Relaxed structures from a DFT study of a Si vacancy near the interface of Si3N4 on Si(001)

They can include metastable forms and reference structures, such as a clean host or a free molecule. Learned potentials proposed many of the starting structures, and made any amorphous part.

A periodic cell (H36N144Si325, charge -2), relaxed in HSE06:
505
Lattice="11.5491 11.5491 0 -11.5491 11.5491 0 0.5542 0.4135 28.1478" pbc="T T T"
Si -4.98 8.942 0.021
Si 6.56 8.948 0.029
N -4.695 15.086 0.018
N 6.865 15.081 0.044
N -0.143 5.031 0.082
N -5.006 10.629 0.105
N 6.565 10.634 0.136
N -0.145 16.564 0.131
H 0.052 6.015 0.218
H 0.077 17.538 0.282
N -7.518 15.514 0.424
N -7.397 11.806 0.543
N 4.045 15.504 0.484
N 4.158 11.763 0.584
Si -1.844 11.971 0.827
Si 9.707 12.016 0.809
Si -1.618 4.539 0.964
Si -1.824 8.437 0.959
Si -1.635 16.099 0.995
Si -1.826 20.035 0.952
Si 2.476 3.49 1.115
Si -9.003 11.547 1.209
Si 2.491 15.023 1.164
Si -5.924 15.358 1.192
Si 5.646 15.351 1.227
Si 2.554 11.518 1.256
Si 2.825 19.269 1.346
Si 2.821 7.722 1.352
Si -5.916 11.415 1.386
Si 5.645 11.406 1.42
Si -6.326 7.828 1.549
Si 5.217 7.831 1.555
Si -1.583 2.365 2.227
Si -1.587 13.899 2.228
Si 2.121 5.66 2.35
Si -1.785 6.36 2.376
Si 2.127 17.209 2.364
Si -1.774 17.94 2.381
Si -5.66 5.803 2.523
Si -1.918 10.168 2.49
Si 9.632 10.204 2.486
Si -5.664 17.349 2.51
Si 2.166 9.631 2.593
Si -9.384 9.652 2.559
Si -5.565 13.466 2.557
Si 5.99 13.458 2.585
Si -9.281 13.374 2.682
Si 2.274 13.356 2.717
Si -5.837 9.681 2.918
Si 5.717 9.67 2.939
Si 0.177 6.031 3.712
Si -3.522 13.695 3.723
Si 8.032 13.694 3.735
Si 0.183 17.59 3.718
Si 0.205 2.136 3.79
Si -3.673 6.026 3.787
Si 0.099 9.862 3.781
Si 0.202 13.684 3.8
Si -3.673 17.584 3.778
Si 0.103 21.42 3.766
Si 3.966 5.756 3.889
Si 3.969 17.306 3.899
Si -3.73 9.826 3.954
Si 7.827 9.831 3.959
Si -7.407 13.471 4.043
Si 4.148 13.463 4.071
Si -7.712 9.727 4.209
Si 3.842 9.714 4.231
Si -3.628 4.053 5.135
Si 0.175 4.083 5.131
Si -3.617 15.607 5.126
Si 0.182 15.64 5.132
Si 0.165 0.207 5.198
Si -3.698 7.867 5.249
Si 0.168 7.901 5.155
Si -3.654 11.798 5.224
Si 0.167 11.755 5.206
Si 7.89 11.796 5.235
Si 0.165 19.464 5.153
Si 3.949 7.678 5.326
Si 7.849 7.868 5.252
Si -7.503 15.459 5.302
Si 4.046 15.459 5.317
Si 3.947 19.241 5.314
Si 3.999 11.648 5.501
Si -7.546 11.66 5.483
Si -1.735 4.016 6.541
Si -1.722 15.579 6.54
Si 2.066 4.006 6.574
Si -5.624 7.816 6.599
Si -1.741 7.832 6.565
Si 2.025 7.818 6.628
Si 5.927 7.813 6.612
Si -1.74 11.705 6.608
Si 9.805 11.698 6.609
Si 6.013 15.547 6.581
Si -5.53 15.557 6.563
Si 2.066 15.552 6.587
Si -1.745 19.385 6.567
Si 2.024 19.376 6.619
Si -9.533 11.73 6.688
Si -5.538 11.712 6.677
Si 2.014 11.722 6.706
Si 6.002 11.696 6.689
Si -1.764 2.1 7.949
Si -1.742 5.914 7.947
Si -1.729 13.664 7.943
Si 2.042 2.124 7.995
Si -5.586 5.909 7.962
Si 2.061 5.902 7.978
Si -5.577 9.734 7.97
Si -1.734 9.744 7.962
Si 2.072 9.736 7.995
Si 5.959 9.725 7.992
Si 5.953 13.646 7.988
Si -5.57 13.668 7.977
Si 2.044 13.667 8.013
Si -5.582 17.451 7.969
Si -1.744 17.475 7.958
Si 2.058 17.462 7.973
Si -1.758 21.291 7.971
Si 2.069 21.296 7.98
Si -3.672 5.909 9.317
Si 0.16 5.896 9.345
Si 4.019 5.916 9.308
Si -7.525 9.746 9.309
Si -3.664 9.714 9.333
Si 4.017 9.731 9.34
Si 4.007 13.649 9.335
Si 7.858 13.608 9.343
Si -7.53 13.663 9.301
Si -3.646 13.673 9.324
Si -3.674 17.473 9.338
Si 0.163 17.45 9.349
Si 4.015 17.479 9.3
Si 0.134 2.113 9.351
Si 0.173 9.708 9.374
Si 7.863 9.703 9.365
Si 0.15 13.644 9.384
Si 0.165 21.265 9.353
Si -7.518 11.696 10.609
Si -3.653 11.704 10.604
Si 11.711 11.69 10.631
Si 0.165 4.018 10.742
Si 4.019 4.018 10.695
Si -3.668 7.794 10.729
Si 4.017 7.795 10.734
Si 0.197 11.666 10.682
Si 4.008 11.676 10.654
Si 7.823 11.653 10.688
Si 7.837 15.544 10.685
Si -3.671 15.584 10.732
Si 4.003 15.588 10.692
Si 4.028 19.375 10.71
Si 0.182 7.773 10.762
Si 7.838 7.794 10.775
Si 0.176 15.572 10.751
Si 0.174 19.341 10.752
Si -5.581 11.724 11.942
Si -1.798 3.996 12.025
Si -1.753 11.633 11.971
Si 9.789 11.633 11.969
Si -9.442 11.713 11.956
Si 2.125 4.027 12.09
Si -5.604 7.812 12.104
Si -1.759 7.753 12.107
Si 2.12 7.759 12.144
Si 5.88 11.644 12.068
Si 2.127 11.662 12.053
Si -5.622 15.585 12.085
Si -1.746 15.588 12.093
Si 2.121 15.585 12.103
Si 5.909 15.578 12.066
Si -1.768 19.317 12.104
Si 2.122 19.351 12.119
Si 5.896 7.782 12.177
Si -5.531 9.838 13.322
Si -5.632 13.615 13.347
Si -1.725 13.574 13.267
Si 9.796 13.57 13.257
Si 2.082 21.372 13.334
Si -1.744 9.732 13.366
Si 2.088 9.725 13.427
Si 9.782 9.736 13.361
Si -9.395 13.604 13.352
Si 2.17 13.619 13.378
Si 5.854 13.618 13.357
Si -1.811 5.82 13.499
Si 5.833 9.734 13.51
Si 5.908 17.446 13.548
Si 2.139 5.848 13.61
Si 5.868 5.855 13.622
Si -1.752 17.45 13.572
Si 2.148 17.454 13.59
Si 7.852 13.537 14.528
Si 0.177 1.979 14.577
Si -7.486 9.988 14.575
Si -3.649 13.501 14.564
Si 0.19 13.537 14.594
Si 0.145 9.634 14.729
Si -3.633 9.717 14.739
Si 7.861 9.722 14.702
Si 0.161 21.306 14.711
Si 0.116 5.801 14.828
Si -7.509 13.682 14.791
Si -3.725 5.832 14.93
Si 3.892 9.749 14.949
Si 4.02 13.646 14.86
Si -3.71 17.347 14.939
Si 0.201 17.472 14.948
Si 4.06 17.47 15.069
Si 4.006 5.846 15.194
Si 7.796 11.713 15.945
Si -7.385 8.195 15.975
Si 0.361 11.636 15.963
Si -3.517 11.689 16.019
Si 11.653 11.7 16.012
Si 0.168 3.753 16.057
Si 0.422 7.722 16.075
Si 7.89 7.839 16.133
Si -7.472 11.787 16.13
Si -3.637 15.229 16.095
Si 7.86 15.263 16.072
Si 0.171 15.361 16.067
Si -3.672 7.843 16.215
Si 0.341 19.511 16.231
Si 3.748 11.754 16.252
Si 4.085 7.904 16.495
Si 4.02 15.418 16.504
N 1.98 11.761 16.623
Si -7.536 15.296 16.561
H 9.668 9.794 17.118
H -1.64 9.665 17.193
Si -1.747 3.135 17.262
Si -1.597 8.155 17.291
Si 9.676 12.215 17.254
Si -1.695 14.645 17.302
Si -1.727 19.856 17.303
Si -5.426 11.675 17.397
Si 5.905 11.696 17.376
Si -9.527 11.785 17.376
Si -1.576 12.151 17.354
Si 2.392 20.225 17.39
Si -5.586 8.505 17.462
Si 6.118 8.498 17.517
Si -5.356 14.737 17.643
Si 6.148 14.764 17.635
Si 1.886 15.04 17.627
Si 1.826 3.315 17.702
Si 2.307 12.688 18.072
N 3.448 7.65 18.151
H 0.801 8.348 18.219
N -5.421 10.106 18.179
N 6.161 10.139 18.16
N -9.42 10.247 18.244
N 1.638 1.646 18.444
N 6.245 13.105 18.446
N -5.243 13.086 18.471
N 2.783 18.993 18.564
N -5.879 7.368 18.747
N -1.731 4.009 18.843
H -5.179 6.633 18.793
N 1.352 4.58 18.873
N 6.053 7.43 18.902
H -4.659 10.051 18.869
H 6.893 10.18 18.873
N -1.743 15.526 18.875
N -4.878 15.852 18.939
N 6.651 15.89 18.937
H 0.05 18.773 18.905
Si 1.986 7.992 18.955
N 1.33 16.097 18.996
H 6.883 6.952 19.213
N 1.163 11.999 19.194
N 4.097 5.222 19.361
Si 4.503 6.92 19.367
Si 9.946 11.16 19.368
Si 4.192 18.4 19.419
N -0.394 21.449 19.434
Si -1.628 11.095 19.547
N 4.022 16.672 19.46
Si -3.308 4.069 19.643
Si -1.664 8.638 19.629
Si 1.369 18.905 19.553
Si -1.696 20.273 19.614
Si -0.185 4.294 19.698
Si -3.31 15.608 19.675
N -0.385 9.846 19.759
Si -0.223 15.746 19.753
Si 1.266 21.72 19.774
Si 0.784 1.39 19.997
N -2.854 9.947 20.013
Si 2.468 5.23 20.061
N 2.349 9.283 20.11
N 8.78 10.081 20.11
Si 1.168 10.484 20.104
N 10.68 12.426 20.193
Si -5.135 13.277 20.215
Si 6.399 13.261 20.197
Si -6.18 15.889 20.153
Si 5.384 15.873 20.19
N 1.856 6.846 20.26
H 10.061 13.214 20.341
Si 2.475 16.486 20.28
N 0.49 2.948 20.586
Si 0.422 12.711 20.585
N 7.826 14.177 20.59
N 1.657 20.314 20.551
N -1.239 12.261 20.704
N -3.729 14.196 20.661
N -6.453 14.301 20.686
N 5.112 14.288 20.726
N 0.392 14.39 20.672
N -9.946 11.572 20.777
N 1.756 17.922 20.848
H -7.546 10.32 20.881
H -1.896 13.014 20.873
N -2.284 7.728 20.995
H -5.442 8.73 21.012
H 6.17 8.803 20.976
H 3.887 10.357 21.043
N -2.234 19.332 20.993
N -3.119 5.041 21.067
N 4.237 7.296 21.133
N -3.161 16.631 21.081
N -0.528 5.126 21.222
N -0.587 16.629 21.248
N 4.173 18.749 21.196
Si 2.699 8.042 21.282
N -5.561 12.156 21.497
N 6.006 12.156 21.518
Si 2.598 19.309 21.532
H -5.024 5.829 21.598
Si -3.215 9.189 21.557
Si 8.368 9.253 21.592
N 1.233 11.466 21.576
N -5.815 16.696 21.641
H -5.036 17.339 21.623
N 2.938 4.646 21.678
Si -1.93 6.151 21.669
N -4.941 9.258 21.723
N 6.642 9.291 21.735
N 5.797 16.681 21.667
Si -1.94 17.718 21.674
N 3.09 15.961 21.832
N -7.559 10.472 21.89
Si -0.298 3.515 21.972
N 3.994 10.516 22.047
Si 8.307 15.14 21.965
Si -3.272 15.193 22.018
Si 4.248 5.834 22.138
Si -6.67 13.382 22.134
Si -0.312 15.095 22.063
Si -8.899 11.557 22.2
Si 4.902 13.377 22.175
Si 4.296 17.277 22.214
N -1.751 2.796 22.346
Si -5.841 10.619 22.285
Si 5.722 10.634 22.322
N -8.394 13.229 22.289
N 3.192 13.185 22.417
N -1.78 14.426 22.434
H 0.057 20.292 22.445
H -0.059 8.86 22.461
Si 2.657 11.545 22.527
Si 2.488 3.255 22.682
H 11.017 11.589 22.794
N 2.34 8.282 22.904
H -0.411 11.45 22.89
Si 2.512 14.705 22.86
N -0.281 8.009 22.962
N -0.225 19.53 23.048
N 0.832 3.119 23.148
N 2.426 19.674 23.117
N -2.591 9.552 23.199
N 8.984 9.565 23.227
N 0.821 14.639 23.229
N -2.239 6.409 23.416
N -2.255 17.985 23.414
N -3.596 15.391 23.732
N 8.01 15.362 23.683
Si 1.115 7.51 23.772
Si -1.744 8.094 23.798
N -9.445 10.911 23.784
N 10.891 11.556 23.803
N -6.115 13.589 23.793
N 5.45 13.596 23.846
Si -1.719 19.656 23.814
N 4.213 6.047 23.862
N -0.629 11.492 23.886
N -3.311 12.521 23.865
N 8.24 12.521 23.88
Si -2.46 14.008 23.929
Si 9.135 13.985 23.875
N 4.229 17.51 23.927
Si 1.126 19.022 23.94
N 1.39 5.875 23.992
N -5.476 10.847 23.995
N 6.096 10.841 24.032
N 2.228 10.923 24.099
N 1.376 17.384 24.137
N 3.114 3.615 24.232
H 4.459 7.933 24.203
Si -2.31 11.088 24.168
Si 9.235 11.101 24.184
H -7.128 7.961 24.252
Si 2.69 9.275 24.295
Si 2.674 20.866 24.293
H 0.609 5.382 24.411
Si -4.951 12.455 24.435
N 3.071 15.101 24.413
Si -3.147 5.322 24.466
Si 6.605 12.453 24.471
Si -3.159 16.907 24.481
H 0.615 16.877 24.576
Si 2.833 5.271 24.677
N 4.311 8.826 24.666
N -7.249 8.869 24.689
Si 0.473 2.816 24.772
Si -10.748 11.599 24.755
Si 2.839 16.779 24.774
N -4.498 6.289 24.89
Si 0.8 11.552 24.882
Si 0.435 14.327 24.855
N -4.506 17.883 24.881
N -1.227 2.559 25.024
Si 5.48 5.698 24.971
Si -7.103 14.39 24.997
Si 5.499 17.19 25.027
N -1.273 14.103 25.082
Si 4.459 14.348 25.091
N 1.398 8.444 25.223
Si -5.98 9.801 25.277
Si 5.561 9.777 25.282
N 1.412 20.057 25.311
N 1.308 1.552 25.493
N -1.445 8.41 25.524
N -1.441 19.98 25.539
N 1.252 13.07 25.601
N -6.336 15.736 25.723
N 0.418 4.16 25.834
N -2.76 10.84 25.84
N 5.229 15.695 25.808
N 8.811 10.851 25.862
N 0.399 15.667 25.922
N -2.435 4.876 26.008
N -2.432 16.474 26.017
N 0.338 22.327 26.133
Si -1.206 3.751 26.217
Si 0.132 9.016 26.236
N 0.327 10.697 26.219
N -4.962 12.59 26.181
N 6.578 12.567 26.215
Si 0.113 20.648 26.237
N -4.562 8.841 26.279
N 6.99 8.848 26.286
Si -2.718 9.232 26.338
Si 8.823 9.237 26.348
N -7.625 13.337 26.273
N 3.917 13.275 26.333
Si -1.242 15.31 26.261
N 2.812 5.364 26.427
Si -4.767 7.076 26.439
Si 6.764 7.086 26.441
N 5.182 6.547 26.539
N -6.793 10.626 26.497
N 4.77 10.565 26.54
N 2.819 16.907 26.519
N 5.206 18.072 26.572
Si -9.241 13.311 26.909
Si 4.434 5.084 27.022
H 4.021 10.044 26.97
H -7.507 10.088 26.966
Si -3.548 11.934 27.024
Si 8.003 11.944 27.046
Si -6.514 12.233 26.967
Si 5.036 12.175 27.01
Si 2.302 13.273 26.976
Si 1.421 4.614 27.115
Si 4.447 16.623 27.087
Si 1.424 16.132 27.183
H -1.205 3.252 27.597
H -1.324 14.81 27.635
Si -2.965 5.075 27.672
N -3.747 6.582 27.687
Si -2.974 16.646 27.684
N -3.783 18.138 27.702
Si 0.445 22.668 27.813
N 2.057 3.223 27.904
Si 0.459 11.03 27.883
N -2.502 12.843 27.911
N 9.035 12.889 27.91
N -2.695 8.999 28.048
N 0.08 9.178 28.031
N -9.516 11.93 27.969
N 2.033 11.884 28.027
N 2.07 14.742 27.962
N 0.048 20.846 28.003
H -3.146 7.31 28.058
H 3 8.315 28.069
N 8.845 8.995 28.055
H -3.802 14.534 28.113
H 7.759 14.528 28.136
H -3.181 18.871 28.067
H 2.998 19.846 28.062
